Computed values

compound & system & method & remark & segregation energy from a substitutional site in bulk Mo (negative if bound) (most stable site) [eV] \\
\hline
Ti at the Σ17 (530)/[001] STGB of body-centered cubic Mo & solute coverage of one atom per 0.87 nm² & RPBE & the same calculation in r2SCAN missed its lab check & 0.09 \\